Calculated properties

| formula | symmetry | system | theory | remark | result |
|---|---|---|---|---|---|
| gold gallium sulfide (AuGaS2) | #160 | two-dimensional crystal, 2-layer stack | PBE+D3(BJ) | - | mean NN distance 2.364 angstrom; distance between the outermost atomic planes 9.595 angstrom; average layer spacing d_avg 6.261 angstrom |
| ordered Cd0.5Zn0.5PS3 | #5 | two-dimensional crystal, 2-layer stack | PBE+D3(BJ) | - | mean NN distance 2.160 angstrom; distance between the outermost atomic planes 9.793 angstrom; average layer spacing d_avg 6.470 angstrom |
| MgHg2 | - | (001) film, about 14 Å thick (on the ordered crystal's own axes), with Pb for the outermost Hg | DFT-PBEsol | - | mean NN distance 2.976 angstrom; distance between the outermost atomic planes 12.18 angstrom; d_NN between a substituted site and the rest of the film 3.189 angstrom |
| orthorhombic CuSe2 | - | (010) slab, film 6.1 angstroms in thickness | DFT-PBEsol | - | mean NN distance 2.418 angstrom; distance between the top and bottom atomic planes of the slab 4.489 angstrom; shortest interatomic distance d_min 2.410 angstrom |
| ordered Sb2Se0.5Te2.5 | #12 | (010) slab, film 8.5 angstroms in thickness | DFT-PBEsol | - | mean NN distance 2.762 angstrom; distance between the top and bottom atomic planes of the slab 8.192 angstrom; shortest interatomic distance d_min 2.658 angstrom |
| TiNbC2 | P4/mmm | (110) surface, 4.4 Å film | DFT-PBEsol | - | mean NN distance 2.119 angstrom; distance between the top and bottom atomic planes of the slab 2.232 angstrom; shortest interatomic distance d_min 2.118 angstrom |
| SiC | C2/m | (100) surface, 19.9 Å film | DFT-r2SCAN | - | mean NN distance 1.739 angstrom; distance between the top and bottom atomic planes of the slab 18.35 angstrom; shortest interatomic distance d_min 1.546 angstrom |
| α-Ti3O5 | - | (001) slab, film 14.9 angstroms in thickness | DFT-PBEsol | - | mean NN distance 1.896 angstrom; distance between the top and bottom atomic planes of the slab 13.55 angstrom; shortest interatomic distance d_min 1.766 angstrom |
| WSiC2 | #31 | (010) slab, film 19.9 angstroms in thickness | DFT-PBEsol | doubtful: the cells may differ in a second way, such as a distortion that only some of them made, so their differences needn't come from the stated change | mean NN distance 1.907 angstrom; distance between the top and bottom atomic planes of the slab 18.29 angstrom |
| cesium molybdenum iron phosphide (CsMoFeP2) | #119 | (100) slab, film 7.9 angstroms in thickness | DFT-PBE | - | mean NN distance 2.573 angstrom; distance between the top and bottom atomic planes of the slab 5.962 angstrom; shortest interatomic distance d_min 2.187 angstrom |
| LaTe2 | Pma2 | (100) surface, 20.3 Å film | DFT-PBEsol | - | mean NN distance 3.159 angstrom; distance between the top and bottom atomic planes of the slab 18.36 angstrom; shortest interatomic distance d_min 3.064 angstrom |
| ordered GeSe0.75Te0.25 | #36 | two-dimensional crystal, 2-layer stack | rev-vdW-DF2 | - | mean NN distance 2.608 angstrom; distance between the outermost atomic planes 8.855 angstrom; average layer spacing d_avg 5.894 angstrom |